First-principles data

r2SCAN meta-GGA run on a-InGaZnO (In:Ga:Zn = 2:1:3), In atom (with a share of the trapped electrons; neighbours O at 2.09, 2.14, 2.16 and 2.54 Å; nearest metal Zn at 2.52 Å; 1.72 Å from the defect) at an O vacancy (charge 0; the missing O was bonded to 3 In and 1 Zn; nearest metals In at 1.7 Å, Zn at 1.9 Å, In at 2.5 Å, In at 2.6 Å and In at 3.2 Å) (remark: not checked against measurements; a learned potential made the glass; includes a lasting rearrangement of the glass; with the core hole its sign may differ) finished: initial-state ΔBE(In 1s) vs. the In mean in the defect-free film = -0.07 eV, defect-induced initial-state shift in the In 1s binding energy of the same atom = 0.27 eV
r2SCAN meta-GGA run on amorphous indium-zinc oxide (5:1 In:Zn), In atom (bonded to 5 O; 2.58 Å from the defect) at interstitial H (charge +1; as a hydroxyl; nearest metals In at 2.6 Å, In at 2.8 Å, In at 2.9 Å, In at 2.9 Å and In at 3.1 Å) (remark: not checked against measurements; a learned potential made the glass; without the cell's charged background, about 0.2 eV higher per unit of positive charge; with the core hole its sign may differ) finished: initial-state ΔBE(In 1s) vs. the In mean in the defect-free film = 0.38 eV, defect-induced initial-state shift in the In 1s binding energy of the same atom = 0.18 eV
r2SCAN meta-GGA run on glassy In₂O₃, In atom (bonded to 6 O; 3.50 Å from the defect) at interstitial H (charge -1; as H on metal; nearest metals In at 1.9 Å, In at 2.8 Å, In at 2.8 Å, In at 3.1 Å and In at 3.5 Å) (remark: not checked against measurements; a learned potential made the glass; usually not the lowest form at this charge; without the cell's charged background, about 0.2 eV higher per unit of positive charge; with the core hole its sign may differ) finished: initial-state ΔBE(In 1s) vs. the In mean in the defect-free film = -0.17 eV, defect-induced initial-state shift in the In 1s binding energy of the same atom = -0.09 eV
r2SCAN meta-GGA run on amorphous InGaZnO₄ quenched at 270 K/ps, In atom (bonded to 5 O; 2.60 Å from the defect) at interstitial H (charge +1; as a hydroxyl; nearest metals Zn at 2.6 Å, In at 2.6 Å, In at 2.7 Å, Zn at 2.9 Å and Ga at 3.2 Å) (remark: not checked against measurements; a learned potential made the glass; includes a lasting rearrangement of the glass; without the cell's charged background, about 0.2 eV higher per unit of positive charge; with the core hole its sign may differ) finished: initial-state ΔBE(In 1s) vs. the In mean in the defect-free film = 0.55 eV, defect-induced initial-state shift in the In 1s binding energy of the same atom = 0.05 eV